## Ti4CN2 in I4/mmm, #139
DFT (LDA) results
remark: doubtful: it includes the strain energy of another functional's geometry
ΔEf: -1.76 eV atom⁻¹

## KAg2SbTe4 in I-42m
PET-OMAD-S (machine-learned potential) results
remark: doubtful: it relaxed to a cell whose proportions differ from the given one's by over 8%
ΔEf: -0.15 eV atom⁻¹

## ZrCr3B2 in P6/mmm, #191
DFT-PBEsol results
ΔEf: -0.29 eV atom⁻¹

## Ag5CuSn2 in P21/m, #11
PET-OMat-S (machine-learned potential) results
ΔEf: 0.01 eV atom⁻¹

## Ca2Hg2CTe in P-6, #174
PET-OMat-S (machine-learned potential) results
ΔEf: 0.01 eV atom⁻¹

## MgHg5S3Se3 in P3m1
TPSS results
remark: doubtful: it includes the strain energy of another functional's geometry
ΔEf: -0.34 eV atom⁻¹

## CsRbHfF6 in P3m1
LAK results
remark: doubtful: it includes the strain energy of another functional's geometry
ΔEf: -3.83 eV atom⁻¹

## Mg2ZrO4 in Fd-3m, #227
MACE-MPA-0 (machine-learned potential) results
ΔEf: -3.06 eV atom⁻¹